Computed values

We ran B2GP-PLYP-D3(BJ)//ωB97X-D3(BJ) on dissociative ionization of gaseous LaCl₂(NiPr₂) to LaCl₂⁺ + NiPr₂ + 2e⁻ by electron impact (remark: not checked against measurements) and found that its thermochemical onset at 0 K is 9.83 eV.

When dissociative ionization of gaseous SnCl₄(OH₂) to SnCl₄⁺ + H₂O + 2e⁻ by electron impact is calculated with CCSD(T)//ωB97X-D3(BJ) (remark: not checked against measurements), the thermochemical onset at 0 K is 11.60 eV.

When the gas-phase dissociative ionization e⁻ + GaCpMe2 → GaCpMe⁺ + CH3 + 2 e⁻ is calculated with CCSD(T)//ωB97X-D3(BJ) (remark: not checked against measurements), the thermochemical onset at 0 K is 8.51 eV.

We ran ωB97M-V//ωB97X-D3(BJ) on the gas-phase dissociative electron attachment e⁻ + VH(NHMe)3 → V(NHMe)3 + H⁻ (remark: not checked against measurements) and found that its thermochemical onset at 0 K is 1.61 eV.

We ran CCSD(T)//ωB97X-D3(BJ) on the gas-phase dissociative ionization e⁻ + GaCl(NMe2) → GaCl + NMe2⁺ (rearranged) + 2 e⁻ (remark: not checked against measurements) and found that its thermochemical onset at 0 K is 6.63 eV.

When the gas-phase dissociative ionization e⁻ + PtMe3(NH2) → PtMe3⁺ + NH2 + 2 e⁻ is calculated with B2GP-PLYP-D3(BJ)//ωB97X-D3(BJ) (remark: not checked against measurements), the thermochemical onset at 0 K is 9.05 eV.

When the gas-phase ion-pair formation e⁻ + NbCl4(OtBu) → NbCl3(OtBu)⁺ + Cl⁻ + e⁻ is calculated with ωB97M-V//ωB97X-D3(BJ) (remark: not checked against measurements), the thermochemical onset at 0 K is 6.38 eV.

We ran PBE0-D3(BJ)//ωB97X-D3(BJ) on neutral pyridine loss from gaseous Mo(CO)₅(py) upon electron attachment to give Mo(CO)₅⁻ (py: pyridine) (remark: not checked against measurements) and found that its thermochemical onset at 0 K is -0.59 eV.

When the gas-phase dissociative ionization e⁻ + NbPhF4 → NbPhF3⁺ + F + 2 e⁻ is calculated with ωB97M-V//ωB97X-D3(BJ) (remark: not checked against measurements), the thermochemical onset at 0 K is 12.48 eV.

We ran PBE0-D3(BJ)//ωB97X-D3(BJ) on the gas-phase dissociative electron attachment e⁻ + YCp2H → YCp2 + H⁻ (remark: not checked against measurements) and found that its thermochemical onset at 0 K is 2.46 eV.

We ran B2GP-PLYP-D3(BJ)//ωB97X-D3(BJ) on the gas-phase dissociative ionization e⁻ + Co(CO)2(NO)(NMe3) → Co(CO)2(NMe3)⁺ + NO + 2 e⁻ (remark: not checked against measurements) and found that its thermochemical onset at 0 K is 7.37 eV.

When the gas-phase ion-pair formation e⁻ + Hf(NMe2)3(SMe) → Hf(NMe2)3⁺ + SMe⁻ + e⁻ is calculated with r2SCAN-D4//ωB97X-D3(BJ) (remark: not checked against measurements), the thermochemical onset at 0 K is 7.52 eV.